Simulation summary

CaFeO(AsO$_{4}$) in P2$_{1}$2$_{1}$2$_{1}$, No. 19
functional: DFT-HSE06
magnetic moment per atom: 0.00 Bohr magnetons per atom

Sb3Te4 in R-3m
functional: r²SCAN+D4
magnetic moment per atom: 0.00 Bohr magnetons per atom

CrP$_{2}$O$_{7}$ in P2$_{1}$, No. 4
functional: r²SCAN+U+rVV10
magnetic moment per atom: 0.20 Bohr magnetons per atom

HfNb2C2 in Immm
functional: r²SCAN+rVV10
magnetic moment per atom: 0.00 Bohr magnetons per atom

Dy$_{2}$Ir$_{2}$Sn in C2/c, No. 15
functional: DFT-r2SCAN
remark: 4f moments left out
magnetic moment per atom: 0.00 Bohr magnetons per atom

CsGaO$_{2}$ in Fd-3m, No. 227
functional: DFT-HSE06
magnetic moment per atom: 0.00 Bohr magnetons per atom

Ca2FeIr5B2 in P4/mbm
functional: DFT-r2SCAN
magnetic moment per atom: 0.38 Bohr magnetons per atom

AgCd$_{2}$AlO$_{4}$ in Pmn2$_{1}$, No. 31
functional: DFT-r2SCAN
magnetic moment per atom: 0.00 Bohr magnetons per atom